WFeCu₂Sb₂ (space group P4mm, tetragonal), +4.5% uniaxial strain along [110], other dimensions held | PBE | computed band gap: 0.00 eV
PtPd2NiGe4 (space group Pm) | PET-OMat-S (machine-learned potential) | ΔEf: -0.41 eV atom⁻¹
GeSi₂O₆ (space group C2, monoclinic), -1.5% biaxial strain in the (001) plane | PBEsol | d_max from Si to its first coordination shell: 1.631 Å | out-of-plane strain normal to (001): 0.536 %
Al₃P₂Sb (space group P3m1, trigonal) | PBEsol | second-order elastic constant C33: 142.8 GPa | second-order elastic constant C44: 32.13 GPa | νH: 0.282 | Vickers hardness (empirical model): 5.448 GPa | polycrystalline longitudinal sound velocity: 6.128 km/s | transverse wave speed cT in a polycrystalline solid: 3.377 km/s
CoNiSi₄ (space group P4/mmm, tetragonal) | LDA | DOS within ~0.2 eV of EF: 0.194 states/eV per atom
ScBiAl2O6 (space group P-3m1) | PET-OMat-S (machine-learned potential) | second-order elastic constant C44: 116.6 GPa
RuNi (space group P3m1) | revTPSS (remark: doubtful: it includes the strain energy of another functional's geometry) | ΔEf: 0.18 eV atom⁻¹
Ta₃Se₈ (space group R-3, rhombohedral) | PBEsol | DOS within ~0.4 eV of EF: 0.476 states/eV per atom
WTa₃Se₆Te₂ (space group P3m1, trigonal) | rev-vdW-DF2 | atomic volume: 23.0 A^3/atom
WTiO₄ (space group I-4m2, tetragonal), +2% biaxial strain in the (001) plane, other dimensions held | PBE | mean nearest-neighbour (NN) spacing: 2.008 Å | shortest W–neighbor distance in the first coordination shell: 2.006 Å | d_max from W to its first coordination shell: 2.038 Å
Y₆ScInN₈ (space group P2/m, monoclinic), +1% biaxial strain in the (001) plane | PET-OMat-S (machine-learned potential) | E(ε) − E(0): 3.087 meV atom⁻¹ | mean biaxial stress (tension positive): 3.448 GPa
Ba₂ZrTiO₆ (space group P4/mmm, tetragonal), +2% biaxial strain in the (001) plane | PBE | CBM effective mass: 0.66 m0
Y₂Ga₂AlN₅ (space group R-3m, rhombohedral) | LAK | computed lowest direct bandgap: 2.209 eV
AlGa3N2Sb2 (space group Cm) | WC | DOS within ~0.2 eV of EF: 0.207 states/eV per atom
HfTiGe₂Si₂ (space group C2, monoclinic), +1.6% uniaxial strain along [001] | r²SCAN | DOS within ~0.2 eV of EF: 0.328 states/eV per atom | E(ε) − E(0): 3.634 meV atom⁻¹ | uniaxial stress σ (positive in tension): 4.586 GPa
PbSi₄C₅ (space group P3m1, trigonal) | PET-OMat-S (machine-learned potential) | G_Hill: 128.8 GPa | isotropic Young's modulus in the Voigt–Reuss–Hill (VRH) scheme: 307.9 GPa | second-order elastic constant C11: 358.5 GPa | second-order elastic constant C12: 73.57 GPa | second-order elastic constant C13: 58.01 GPa | second-order elastic constant C33: 422.4 GPa
Cr₂OTeBr₂ (space group Pmm2, orthorhombic) | r2SCAN+rVV10 | computed band gap: 0.00 eV
ordered Mg₀.₄Zn₀.₆O (space group Cm, monoclinic) | PBE | lowest optical-branch frequency at the BZ center (negative for an imaginary mode): 104.6 cm^-1
Au₃SbS₃ (space group R3c, rhombohedral) | PBEsol | computed lowest direct bandgap: 1.001 eV
HfMo₅N₆ (space group P-6m2, hexagonal) | PBEsol | ΔEf: -0.56 eV atom⁻¹
Ge2Ga2Te5 (space group P-3m1) | rev-vdW-DF2 | atomic volume: 27.1 A^3/atom
MgCdIn₄Se₈ (space group F-43m, cubic) | PET-OMAD-S (machine-learned potential) | atomic volume: 26.0 A^3/atom
AgGaC (space group F-43m, cubic) | PBEsol (remark: without LO-TO splitting) | highest phonon wavenumber at q = 0 (without LO–TO splitting): 163 cm^-1
ordered Ge₀.₅Si₀.₅O₂ (space group Imm2, orthorhombic), at 5 GPa | r²SCAN | computed band gap: 4.95 eV